Computed values

[DFT (r2SCAN)] Cu (space group Fm-3m, cubic), freestanding 0.72-nm-thick (100)-oriented thin film, 4 ML, T = 300 K, I ∥ [011], atomic-sphere projection: fraction of the ballistic conductance carried by layer 1 from the top = 24.6 %, fraction of the ballistic conductance carried by layer 2 from the top = 25.4 %
[DFT (r2SCAN)] CoSi2 (space group Fm-3m, cubic), freestanding 1.84-nm-thick (111)-oriented thin film, 18 atomic planes, both surfaces ending in Si 0.77 Å above the adjacent Co plane as cut, current in the [10-1] direction at 300 K, from atomic-sphere projections: G_layer/G_total (ballistic, layer 1 from the top, Si) = 2.8 %, G_layer/G_total (ballistic, layer 2 from the top, Co) = 15.3 %, G_layer/G_total (ballistic, layer 3 from the top, Si) = 1.9 %, G_layer/G_total (ballistic, layer 4 from the top, Si) = 1.7 %, G_layer/G_total (ballistic, layer 5 from the top, Co) = 11.6 %, G_layer/G_total (ballistic, layer 6 from the top, Si) = 1.7 %
[DFT (r2SCAN)] CuAl2 (space group I4/mcm), free-standing 3.11 nm thick (110) film, 29 atomic layers, both faces Al-terminated and cut 1.35 Å above the next Al layer, 300 K, current along [001], by projection on atomic spheres: G_layer/G_total (ballistic, layer 1 from the top, Al) = 3.3 %, G_layer/G_total (ballistic, layer 2 from the top, Al) = 1.4 %, G_layer/G_total (ballistic, layer 3 from the top, Cu) = 7.6 %, G_layer/G_total (ballistic, layer 4 from the top, Al) = 1.3 %, G_layer/G_total (ballistic, layer 5 from the top, Al) = 3.0 %, G_layer/G_total (ballistic, layer 6 from the top, Al) = 1.6 %
[DFT (r2SCAN)] NiAl (space group Pm-3m, cubic), freestanding 3.04-nm-thick (110)-oriented thin film, thickness: 15 atomic layers, top-side adsorbate: ordered O at 8.6 atoms/nm², temperature: 300 K, transport direction: [001], partitioning: atomic-sphere projection: fraction of the ballistic conductance carried by the adsorbed O atoms = 0.6 %, fraction of the ballistic conductance carried by layer 1 from the top (Al/Ni) = 5.2 %, fraction of the ballistic conductance carried by layer 2 from the top (Al/Ni) = 5.6 %, fraction of the ballistic conductance carried by layer 3 from the top (Al/Ni) = 6.4 %, fraction of the ballistic conductance carried by layer 4 from the top (Al/Ni) = 6.5 %, fraction of the ballistic conductance carried by layer 5 from the top (Al/Ni) = 6.3 %